{"formula": "rutile-type iridium dioxide", "xc": "r²SCAN", "density of states within about 0.2 eV of the Fermi level [states/eV per atom]": 0.485, "shear modulus (Hill average) [GPa]": 104.6, "Young's modulus (Hill average) [GPa]": 280.9, "elastic constant C11 [GPa]": 333.3, "elastic constant C12 [GPa]": 279.4, "elastic constant C13 [GPa]": 214.1}
{"formula": "tetragonal NbMoO5", "sg": "#107", "case": "external pressure of 5 GPa", "xc": "r²SCAN", "density of states within about 0.2 eV of the Fermi level [states/eV per atom]": 0.270}
{"formula": "hexagonal HfN (hafnium mononitride)", "sg": "#194", "xc": "GGA-PBE", "density of states within about 0.2 eV of the Fermi level [states/eV per atom]": 0.364, "mean Fermi velocity [10⁵ m/s]": 5.671}
{"formula": "In2Cu", "sg": "Fm-3m", "xc": "GGA-PBE", "density of states within about 0.2 eV of the Fermi level [states/eV per atom]": 0.337, "mean Fermi velocity [10⁵ m/s]": 12.70, "shear modulus (Hill average) [GPa]": 27.85, "Young's modulus (Hill average) [GPa]": 72.43, "elastic constant C11 [GPa]": 97.78, "elastic constant C12 [GPa]": 41.79}
{"formula": "RhPtO4", "sg": "Cmmm", "case": "-1.5% uniaxial strain along [010]", "xc": "LDA", "remark": "doubtful: the average over energy may be far from the value at the Fermi level itself, and can even change the other way", "density of states within about 0.2 eV of the Fermi level [states/eV per atom]": 0.672}
{"formula": "cubic NbAl2", "sg": "#225", "xc": "GGA-PBE", "remark": "doubtful", "density of states within about 0.2 eV of the Fermi level [states/eV per atom]": 1.109, "mean Fermi velocity [10⁵ m/s]": 3.731}
{"formula": "hexagonal Co5Cu3", "sg": "#187", "xc": "AM05", "density of states within about 0.2 eV of the Fermi level [states/eV per atom]": 0.852, "spin polarisation near the Fermi level [%]": -61.33, "largest spin moment on one atom [μB]": 1.652}
{"formula": "SnBiAuTe4", "case": "two-dimensional structure", "xc": "vdW-DF", "density of states within about 0.2 eV of the Fermi level [states/eV per atom]": 0.710}
{"formula": "ZrTaC2", "sg": "R-3m", "case": "-1.2% uniaxial strain along [0001]", "xc": "r²SCAN+rVV10", "density of states within about 0.2 eV of the Fermi level [states/eV per atom]": 0.260, "mean Fermi velocity [10⁵ m/s]": 7.798}
{"formula": "orthorhombic PtPdCl8", "sg": "#44", "xc": "PW91", "density of states within about 0.2 eV of the Fermi level [states/eV per atom]": 0.540}
{"formula": "rhombohedral GeSi3C3Sn", "sg": "#160", "case": "uniaxial strain ε = -0.5% along [1-100]", "xc": "GGA-PBEsol", "density of states within about 0.2 eV of the Fermi level [states/eV per atom]": 0.140, "energy relative to the unstrained cell [meV/atom]": 0.283, "uniaxial stress, positive in tension [GPa]": -1.233}
{"formula": "tetragonal HfRuSe4", "sg": "#123", "case": "in the HfSnSe4 lattice", "xc": "PW91", "density of states within about 0.2 eV of the Fermi level [states/eV per atom]": 0.516}
{"formula": "cubic MgIn3", "sg": "#221", "xc": "GGA-PBEsol", "density of states within about 0.2 eV of the Fermi level [states/eV per atom]": 0.384, "shear modulus (Hill average) [GPa]": 9.70, "Young's modulus (Hill average) [GPa]": 27.26, "elastic constant C11 [GPa]": 57.36, "elastic constant C12 [GPa]": 42.58, "elastic constant C44 [GPa]": 11.64}
{"formula": "rhombohedral GePbCSn", "sg": "#160", "xc": "r²SCAN", "density of states within about 0.2 eV of the Fermi level [states/eV per atom]": 0.270}
{"formula": "rhombohedral Co3Fe", "sg": "#166", "xc": "GGA-PBEsol", "density of states within about 0.2 eV of the Fermi level [states/eV per atom]": 1.035, "mean Fermi velocity [10⁵ m/s]": 3.119, "spin polarisation near the Fermi level [%]": -59.78, "largest spin moment on one atom [μB]": 2.311}
{"formula": "trigonal TaMoS2Te2", "sg": "#156", "xc": "SCAN", "density of states within about 0.2 eV of the Fermi level [states/eV per atom]": 0.549}